Simulation summary

We ran transition-state theory on HSE06-D3(BJ)//r2SCAN+rVV10 on the etch step (*Si)GeH2F + HF(g) + H2O(g) → *SiH + GeH2F2(g) + H2O(g) (HF breaking the last Ge-Si back bond, with H2O as the proton's relay) on Si(111) with a monolayer of H (one on each outermost Si atom) (1.15 nm² slab model) (remark: r2SCAN+rVV10 missed its lab check on barriers) and found that its base-10 logarithm of the first-order rate constant in s⁻¹ for reaction of the adsorbed reactant at 25 °C is -24.2, its base-10 logarithm of the first-order rate constant in s⁻¹ for reaction of the adsorbed reactant at 250 °C is -9.4 and its base-10 logarithm of the first-order rate constant in s⁻¹ for reaction of the adsorbed reactant at 600 °C is -1.5. We ran transition-state theory on RPBE//r2SCAN+rVV10 on the reaction Mg-O-H* + HfCl4 → Mg-O-HfCl3* + HCl (next cycle's ligand exchange; following O-H* + MgCp2 → O-Mg(C5H5)* + CpH and then O-Mg(C5H5)* + H2O → O-Mg(OH)* + CpH; the grafted Mg is bonded to two O and one OH of the surface) on α-cristobalite SiO2(101) with 4.9 single Si-OH groups per nm² (lateral cell area of 1.63 nm²) (remark: r2SCAN+rVV10 missed its lab check on barriers; other bonds change too; the products lie above the transition state; the reference surface relaxed to a lower form) and found that its log₁₀ of the first-order rate constant for reaction from the adsorbed state, in s⁻¹, at 100 °C is 4.2, its log₁₀ of the first-order rate constant for reaction from the adsorbed state, in s⁻¹, at 200 °C is 6.2, its log₁₀ of the first-order rate constant for reaction from the adsorbed state, in s⁻¹, at 300 °C is 7.5 and its log₁₀ of the first-order rate constant for reaction from the adsorbed state, in s⁻¹, at 400 °C is 8.4. When the reaction H* + H* → H2(g) (recombinative desorption) at neighbouring atoms of two dimers in one row (Si-H and Si-H) on otherwise bare Si(001)-(2×1) with one Ge atom immediately beneath the site (lateral cell area of 2.36 nm²) is calculated with transition-state theory on HSE06-D3(BJ)//r2SCAN+rVV10 (remark: r2SCAN+rVV10 missed its lab check on barriers; a bare dimer is flat rather than buckled in some state), the log10[k(400 °C)/s⁻¹] is -2.2, the log10[k(600 °C)/s⁻¹] is 1.6, the log10[k(800 °C)/s⁻¹] is 4.0 and the log10[k(1000 °C)/s⁻¹] is 5.6. We ran transition-state theory on HSE06-D3(BJ)//r2SCAN+rVV10 on the reaction N-H* + SiH2(NEt2)2 → N-SiH2(NEt2)* + HNEt2 (first ligand exchange) on β-Si3N4(0001) substrate with reactive-site densities of 6.0 NH2/nm² and 6.0 NH/nm² (lateral cell area of 1.50 nm²) (remark: r2SCAN+rVV10 missed its lab check on barriers) and found that its log₁₀ of the first-order rate constant for reaction from the adsorbed state, in s⁻¹, at 100 °C is -2.7, its log₁₀ of the first-order rate constant for reaction from the adsorbed state, in s⁻¹, at 200 °C is 0.3, its log₁₀ of the first-order rate constant for reaction from the adsorbed state, in s⁻¹, at 300 °C is 2.3 and its log₁₀ of the first-order rate constant for reaction from the adsorbed state, in s⁻¹, at 400 °C is 3.7.